Simulation summary

Within r²SCAN+rVV10, the HfH$_{2}$ (101)/AgYTe$_{2}$ (100) interface (remark: this method failed a lab check: work of separation) is found to have a W$_{sep}$ of 1.06 J m-2.

Within r²SCAN+rVV10, the MoSe$_{2}$ (0001)/LiI (111) interface, fit 2 is found to have a W$_{sep}$ of 0.297 J m-2, a smallest cross-interface atomic separation of 2.81 angstrom and an interface dipole barrier of -0.0494 eV.

P4/mmm TiAl(110) on Fm-3m Cu(111), fit 4 was studied in r²SCAN+rVV10, where its W$_{sep}$ equals 3.17 J m-2, its smallest cross-interface atomic separation equals 2.36 angstrom and its Φ(TiAl) − Φ(Cu) equals -0.767 eV.

Within r²SCAN+rVV10, the YPd$_{3}$ (100)/TiSb$_{2}$ (110) interface is found to have a W$_{sep}$ of 2.87 J m-2, a smallest cross-interface atomic separation of 2.48 angstrom and a Φ(YPd$_{3}$) − Φ(TiSb$_{2}$) of 0.0735 eV.

Within r²SCAN+rVV10, I-42d ZnSnAs2(110) on P3221 SiO2(01-11) is found to have a W$_{sep}$ of 0.442 J m-2, a smallest cross-interface atomic separation of 1.80 angstrom and an interface dipole barrier of -0.464 eV.

Within r²SCAN+rVV10, the MgAu (110)/SmSF (001) interface (remark: this method failed a lab check: work of separation) is found to have a W$_{sep}$ of 0.687 J m-2.

the Ag$_{2}$BaS$_{2}$ (10$\bar{1}$1)/CdSiAs$_{2}$ (110) interface was studied in r²SCAN+rVV10, where its W$_{sep}$ equals 0.468 J m-2, its smallest cross-interface atomic separation equals 2.14 angstrom and its interface dipole barrier equals -0.824 eV.

the Cr$_{5}$B$_{3}$ (001)/IrGe (001) interface was studied in r²SCAN+rVV10, where its W$_{sep}$ equals 4.35 J m-2, its smallest cross-interface atomic separation equals 2.08 angstrom and its Φ(Cr$_{5}$B$_{3}$) − Φ(IrGe) equals 0.173 eV.

Within r²SCAN+rVV10, the NbPd$_{3}$ (001)/PbBrF (001) interface (remark: this method failed a lab check: work of separation) is found to have a W$_{sep}$ of 0.748 J m-2.

Within r²SCAN+rVV10, the Hf$_{2}$Ge (112)/LaGaO$_{3}$ (110) interface (remark: this method failed a lab check: work of separation) is found to have a W$_{sep}$ of 2.98 J m-2.

Within r²SCAN+rVV10, the Al (100)/PdSb$_{2}$ (100) interface is found to have a W$_{sep}$ of 1.45 J m-2, a smallest cross-interface atomic separation of 2.56 angstrom and a Φ(Al) − Φ(PdSb$_{2}$) of -0.127 eV.

Within r²SCAN+rVV10, the AgInTe$_{2}$ (001)/TiO$_{2}$ (100) [P4$_{2}$/mnm] interface is found to have a W$_{sep}$ of 0.228 J m-2, a smallest cross-interface atomic separation of 2.12 angstrom and an interface dipole barrier of -0.562 eV.

Within r²SCAN+rVV10, the Al (100)/WN (10$\bar{1}$2) interface, fit 2 is found to have a W$_{sep}$ of 3.83 J m-2, a smallest cross-interface atomic separation of 2.68 angstrom and a Φ(Al) − Φ(WN) of -0.0414 eV.

Within r²SCAN+rVV10, Pd (001) on top of LiF (001) (rock salt type) (remark: this method failed a lab check: a work of adhesion's change between two substrates) is found to have a W$_{sep}$ of 0.490 J m-2, a work of adhesion W$_{ad}$ (at most 2γ_metal) of 0.494 J m-2 and a contact angle of 140 degrees.

the orthorhombic BaTiO$_{3}$ (010)/CsCl (110) interface was studied in r²SCAN+rVV10, where its W$_{sep}$ equals 0.786 J m-2, its smallest cross-interface atomic separation equals 2.92 angstrom and its interface dipole barrier equals 1.32 eV.

Within r²SCAN+rVV10, the La$_{2}$Zr$_{2}$O$_{7}$ (110)/PrAlO$_{3}$ (11$\bar{2}$0) interface, fit 2 is found to have a W$_{sep}$ of 1.47 J m-2, a smallest cross-interface atomic separation of 1.85 angstrom and an interface dipole barrier of -0.791 eV.

I41/amd Sn(101) on Fm-3m Au(111) was studied in r²SCAN+rVV10, where its W$_{sep}$ equals 1.69 J m-2, its smallest cross-interface atomic separation equals 2.70 angstrom and its Φ(Sn) − Φ(Au) equals -1.10 eV.

the BAs (110)/Ca$_{3}$BiN (100) interface, fit 2 was studied in r²SCAN+rVV10, where its W$_{sep}$ equals 1.50 J m-2, its smallest cross-interface atomic separation equals 1.44 angstrom and its interface dipole barrier equals 2.21 eV.

the Nb$_{2}$B$_{3}$ (111)/TiC (100) interface was studied in r²SCAN+rVV10, where its W$_{sep}$ equals 2.95 J m-2, its smallest cross-interface atomic separation equals 1.62 angstrom and its Φ(Nb$_{2}$B$_{3}$) − Φ(TiC) equals -0.396 eV.

Within r²SCAN+rVV10, the Na (111)/Sb$_{2}$Te (0001) interface is found to have a W$_{sep}$ of 1.02 J m-2, a smallest cross-interface atomic separation of 2.93 angstrom and a Φ(Na) − Φ(Sb$_{2}$Te) of -1.78 eV.

Fm-3m ThSe(100) on P4/nmm BaHfN2(001) was studied in r²SCAN+rVV10 (remark: this method failed a lab check: work of separation), where its W$_{sep}$ equals 1.23 J m-2.

Within r²SCAN+rVV10, the Cu$_{3}$PSe$_{4}$ (010)/CeO$_{2}$ (111) interface is found to have a W$_{sep}$ of 0.739 J m-2, a smallest cross-interface atomic separation of 1.95 angstrom and an interface dipole barrier of 0.357 eV.

Within r²SCAN+rVV10, the ZnSnP$_{2}$ (110)/BeTe (110) interface is found to have a W$_{sep}$ of 1.53 J m-2, a smallest cross-interface atomic separation of 2.12 angstrom and an interface dipole barrier of 0.117 eV.

Within r²SCAN+rVV10, the NbSi$_{2}$ (0001)/BaSnO$_{3}$ (100) interface (remark: this method failed a lab check: work of separation) is found to have a W$_{sep}$ of 2.08 J m-2.

the TiH$_{2}$ (112)/TiC (100) interface was studied in r²SCAN+rVV10, where its W$_{sep}$ equals 2.98 J m-2, its smallest cross-interface atomic separation equals 2.05 angstrom and its Φ(TiH$_{2}$) − Φ(TiC) equals -1.20 eV.

Ni (001) on top of AlF$_{3}$ (11$\bar{2}$0) (rhombohedral trifluoride type) was studied in r²SCAN+rVV10 (remark: this method failed a lab check: a work of adhesion's change between two substrates), where its W$_{sep}$ equals 0.500 J m-2, its work of adhesion W$_{ad}$ (at most 2γ_metal) equals 0.503 J m-2 and its contact angle equals 146 degrees.

the Ac (111)/Fe (110) interface, fit 4 was studied in r²SCAN+rVV10, where its W$_{sep}$ equals 2.94 J m-2, its smallest cross-interface atomic separation equals 2.75 angstrom and its Φ(Ac) − Φ(Fe) equals -1.83 eV.

Within r²SCAN+rVV10, P63/mmc MoSe2(0001) on I41/amd HfSiO4(100) is found to have a W$_{sep}$ of 0.406 J m-2, a smallest cross-interface atomic separation of 2.98 angstrom and an interface dipole barrier of -0.239 eV.

Within r²SCAN+rVV10, the Y$_{3}$TaO$_{7}$ (100)/CaCN$_{2}$ (01$\bar{1}$2) interface is found to have a W$_{sep}$ of 0.905 J m-2, a smallest cross-interface atomic separation of 2.31 angstrom and an interface dipole barrier of -0.508 eV.

Fm-3m Al(100) on Fm-3m TaC(100) was studied in r²SCAN+rVV10, where its W$_{sep}$ equals 1.65 J m-2, its smallest cross-interface atomic separation equals 2.30 angstrom and its Φ(Al) − Φ(TaC) equals 0.700 eV.

Within r²SCAN+rVV10, the BiI$_{3}$ (01$\bar{1}$2)/InP (111)B interface is found to have a W$_{sep}$ of 0.484 J m-2, a smallest cross-interface atomic separation of 2.48 angstrom and an interface dipole barrier of 0.550 eV.

the Se (10$\bar{1}$0)/CuBS$_{2}$ (103) interface was studied in r²SCAN+rVV10, where its W$_{sep}$ equals 0.513 J m-2, its smallest cross-interface atomic separation equals 2.34 angstrom and its interface dipole barrier equals -0.604 eV.